First-principles data

Task: estimate the DFT (PBEsol) result for a pseudomorphic Os film on Au(111) (remark: the same calculation in r2SCAN+rVV10 missed its lab check on wetting).
Answer: energy per atom to add monolayer 1 from the unstrained bulk metal (negative if it wets) 2.29 eV, energy per atom to add monolayer 2 from the unstrained bulk metal -0.34 eV, energy per atom to add monolayer 3 from the unstrained bulk metal 0.14 eV, change in surface energy from the first monolayer, against the bulk metal 5.08 J/m², binding energy per atom of the first monolayer against free atoms (positive if bound) 7.17 eV and energy per atom to bury the first monolayer under the substrate's top layer -0.62 eV

Task: estimate the LAK on r²SCAN geometries result for an In atom (bonded to 5 O and 1 H; to 6 O without the defect; 1.92 Å from the defect) at an O vacancy holding one H (charge +1; as H on metal; the missing O was bonded to 1 In and 3 Ga; nearest metals Ga at 1.8 Å, In at 2.0 Å, Ga at 2.5 Å, Ga at 2.7 Å and Ga at 3.0 Å) in amorphous In-Ga oxide (In:Ga = 1:1) (remark: such values missed their lab check, which had only other elements; a learned potential made the glass).
Answer: quadrupole coupling C_Q of ¹¹⁵In -252 MHz

Task: estimate the DFT (r2SCAN) result for a substitutional Rh impurity at the Zr site (Rh$_\text{Zr}$) in monoclinic ZrO$_{2}$ (remark: the spin is unsure).
Answer: unpaired electrons (charge +4) 3, unpaired electrons (charge +2) 3, unpaired electrons (charge +1) 2, unpaired electrons (charge 0) 1, unpaired electrons (charge -1) 0.0 and unpaired electrons (charge -3) 0.0

Task: estimate the HISS result for a Si dangling bond (backed by three Si) near the interface of Al2O3 on Si(001) (0.5 Å into the Si from interface 2, the lower (001) face of Si against Al2O3, total charge 0, reaction: Si• + HF → Si-F + H) (remark: one path at one site in one model; the released atom ends up bonded, not free; an end point may not be fully relaxed; not checked against measurements).
Answer: reaction energy from separated reactants to separated products 0.08 eV

Q: What does DFT (PBEsol) give for Ru5 cluster on freestanding monolayer MoS$_{2}$ with one in 16 top S atoms missing (most stable configuration found, no reaction with the surface) (remark: the same calculation in r2SCAN+rVV10 missed its lab check; each separated part has a vacancy of its own; rests on an intact structure that is metastable against reacting with the surface)?
A: The energy to detach one atom as an isolated adatom is 0.56 eV.

Q: What does RPA+rSE@PBEsol//r²SCAN+rVV10 give for NH$_{3}$ on the bare p(2×2)-reconstructed Ge(100) surface with buckled dimers (intact molecule, surface coverage 0.78 nm^-2) (remark: this method missed its lab check)?
A: The adsorption energy (negative if bound) is -1.13 eV.

Task: estimate the LC-ωPBE-D3(BJ)/SMD//B3LYP-D4 result for the cleavage of the Si–O bond by aqueous H$_{2}$F$_{3}$⁻ in the Si(OH)$_{3}$-OSiH$_{3}$ cluster model of SiO$_{2}$ (associative attack at 1 molar etchant, with 3 more water molecules included explicitly) (remark: this method missed its lab check).
Answer: Gibbs energy of the reactant complex relative to the separated reactants (25 °C) 15.7 kJ/mol, Gibbs energy of the first transition state relative to the separated reactants (Si-F forms and H transfer, 25 °C) 55.8 kJ/mol, Gibbs energy of the first intermediate relative to the separated reactants (adduct, 25 °C) 29.5 kJ/mol, Gibbs energy of the second transition state relative to the separated reactants (H transfer, 25 °C) 37.7 kJ/mol, Gibbs energy of the second intermediate relative to the separated reactants (adduct, 25 °C) 35.3 kJ/mol and Gibbs energy of the third transition state relative to the separated reactants (H transfer, 25 °C) 44.3 kJ/mol

Task: estimate the optB88-vdW//rev-vdW-DF2 result for adsorbed N atom on O-precovered Mo(110), O precoverage 10.7 × 10¹⁴ cm⁻² (cell cross-section 1.12 nm^2) (remark: the same calculation in rev-vdW-DF2 missed its lab check on clean surfaces; the layer rearranges into a higher form than its reference, and a lower one may exist; the layer has a lower arrangement that the search missed).
Answer: formation energy (against NH3(g) and H2(g)) -0.69 eV and change in adsorption energy from the clean surface (positive if weaker) 0.32 eV

Task: estimate the HISS result for interstitial O$_{2}$ in a-InGaZnO with In:Ga:Zn = 5:1:3 (at a void-edge site hosting molecular O$_{2}$ (S = 1) at q = 0, one O coordinated to In at 2.59 Å and the other to no metal) (remark: a learned potential made the glass; not checked against measurements, and a related check on crystals missed; one site in one model).
Answer: effective correlation energy U 0.54 eV

Q: What does harmonic transition-state theory on optB88-vdW//rev-vdW-DF2 give for CH$_{2}$CH* → C$_{2}$H$_{2}$* + H* on the Si-terminated tetragonal MoSi$_{2}$(112) surface (remark: the same calculation in rev-vdW-DF2 missed its lab check on barriers; the surface itself rearranges)?
A: The log10 of the forward rate constant in s⁻¹ (200 °C) is -2.9, the log10 of the forward rate constant in s⁻¹ (300 °C) is -0.4, the log10 of the forward rate constant in s⁻¹ (400 °C) is 1.5 and the log10 of the backward rate constant in s⁻¹ (300 °C, per site at unit coverages) is 0.1.

Task: estimate the DD-RSH-CAM result for a Ru interstitial defect (Ru$_\text{i}$) in 4H-SiC (space group P6$_{3}$mc) (remark: a lower state may be missing; less sure for a partly filled d or f shell; this method missed its lab check).
Answer: transition level above valence band (+2/+1) 2.21 eV, transition level below conduction band (+2/+1) 1.13 eV, transition level above valence band (+1/-1) 2.40 eV, transition level below conduction band (+1/-1) 0.94 eV, transition level above valence band (-1/-2) 2.59 eV and transition level below conduction band (-1/-2) 0.75 eV

Q: What does LAK + Boltzmann transport with a constant relaxation time give for Li$_{2}$Ca (space group Fd$\bar{3}$m) (r²SCAN geometry) (remark: the same calculation in r2SCAN missed its lab check on Hall coefficients for a constant mean free path)?
A: The ordinary weak-field Hall coefficient at 295 K (negative if electron-like) is -1.82 ×10⁻¹⁰ m³/C.

Q: What does HSE06 + Boltzmann transport with a constant relaxation time give for ScZn$_{12}$ (space group I4/mmm) (r²SCAN geometry) (remark: the same calculation in r2SCAN missed its lab check on Hall coefficients for a constant mean free path; the mean Hall coefficient's sign depends on the scattering that is assumed)?
A: The ordinary weak-field Hall coefficient at 295 K (negative if electron-like) (field along a) is -2.74 ×10⁻¹⁰ m³/C, the ordinary weak-field Hall coefficient at 295 K (negative if electron-like) (field along c) is 0.997 ×10⁻¹⁰ m³/C and the ordinary weak-field Hall coefficient at 295 K (negative if electron-like) (averaged over directions) is -1.49 ×10⁻¹⁰ m³/C.

Task: estimate the hybrid DFT (HSE06) result for a near-interface Si dangling-bond defect backed by one N and two C at nitrided SiO₂ on 4H-SiC(112̄0) (0.6 Å into the 4H-SiC from interface 1, total charge 0, reaction: Si• + HF → Si-F + H) (remark: one path at one site in one model; the products have a lower arrangement; not checked against measurements).
Answer: energy of the final state relative to the neutral dangling bond alone and HF in the gas -0.19 eV

Q: What does DFT (r2SCAN) give for O bound to the Nb vacancy in NbAl$_{3}$ (space group I4/mmm) (remark: not checked against measurements)?
A: The log10 of the vacancies per host atom needed to trap half of the O (100 °C) is -27.2, the log10 of the vacancies per host atom needed to trap half of the O (400 °C) is -15.3 and the log10 of the vacancies per host atom needed to trap half of the O (800 °C) is -9.8.

Task: estimate the optB88-vdW//r²SCAN+rVV10 result for the reaction [C5H9O2]* + Ru(EtCp)2 → EtCp* + [C5H9O2]Ru(EtCp) (Ru(EtCp)2 = bis(ethylcyclopentadienyl)ruthenium) at a full inhibitor layer of pivalic acid (bound by tBuCOOH + NH2* → C5H9O2* + NH3; 3.4 per nm²), less one molecule per cell, on amorphous Si$_{3}$N$_{4}$ film surface with NH$_{2}$ and NH site densities of 4.3 and 4.3 nm⁻², respectively (simulation cell cross-section 1.16 nm²) (remark: not checked against measurements; from a constrained structure, not a true saddle; its edge-sharing tetrahedra may be unusually reactive; one patch of a glass that a learned potential made; the slab has a lower form).
Answer: transition-state energy (relative to the separated reactants) 5.16 eV and activation barrier (from the adsorbed state) 6.27 eV